DFT results

r²SCAN+rVV10 run on Se2 Ta1 Te2 W1 [P3m1, no. 156], neutral Se_Te (site 4 of 4), supercell size: 36 atoms finished: density of states within about 0.4 eV of the Fermi level = 0.392 states/eV per atom
HISS run on Co1 Mo6 Pt1 [P4/mmm, no. 123], neutral Mo_Co, supercell size: 32 atoms finished: density of states within about 0.4 eV of the Fermi level = 0.579 states/eV per atom, spin polarisation near the Fermi level = -3.34 %, net spin moment of the cell = 6.191 μB, largest spin moment on one atom = 1.964 μB
DFT (LDA) run on beta-Ti3Au [Pm-3n] finished: density of states within about 0.4 eV of the Fermi level = 1.149 states/eV per atom
DFT (r2SCAN) run on Mn2 Pt1 Ti1 [P4/mmm, no. 123], neutral V_Pt, supercell size: 32 atoms finished: density of states within about 0.4 eV of the Fermi level = 0.863 states/eV per atom, spin polarisation near the Fermi level = 7.42 %, net spin moment of the cell = 1.589 μB, largest spin moment on one atom = 3.889 μB